| crystal | symmetry | functional | θ$_{D}$ from elastic constants [K] |
|---|---|---|---|
| KHBr$_{2}$ | R$\bar{3}$m, no. 166 | HSE06 hybrid DFT | 89.04 |
| Lu2TeH4 | R-3m | r2SCAN meta-GGA | 369.7 |
| W$_{2}$SiP | P4mm, no. 99 | DFT (PBEsol) | 508.2 |
| Au$_{2}$HgSiS$_{2}$Se$_{2}$ | C2, no. 5 | DFT (PBEsol) | 130.5 |
| Mg$_{3}$ZnSeTe$_{3}$ | R3m, no. 160 | DFT (PBEsol) | 200.6 |
| Ba$_{2}$SeH$_{2}$ | P$\bar{3}$m1, no. 164 | BEEF-vdW | 225.9 |
| Nb2TaMo | Fm-3m | DFT (PBEsol) | 275.3 |
| ordered In₀.₇₅Al₀.₂₅Bi | Pm | DFT (PBEsol) | 152.6 |